Computed values

Calculations on vacant Zr site in free-standing monolayer 1T-ZrS2 with dielectric-dependent range-separated hybrid r²SCAN (remark: one charge is never the lowest in HSE06 (negative U); such values missed their lab check) yield a (0/-1) CTL above the VBM of 2.28 eV, a (0/-1) CTL below the CBM of 0.58 eV, an ε(0/-1) vs. vacuum of -5.22 eV, a (-1/-2) CTL above the VBM of 1.61 eV, a (-1/-2) CTL below the CBM of 1.25 eV and an ε(-1/-2) vs. vacuum of -5.89 eV.
Calculations on S-Al2CuMg (geometry optimized at the r²SCAN level, axis convention a < c < b) with PBEsol yield a ballistic-limit conductance per cross-sectional area, current crossing the (111) plane of 0.659 ×10¹⁵ S/m².